Calculations on a Ru substitutional on Sn ($\mathrm{Ru_{Sn}}$) in L12 Pd$_3$Sn (1-in-8 replacement) with optB88-vdW (remark: doubtful: it includes the strain energy of another functional's geometry) yield a substitution energy of 3.2 eV.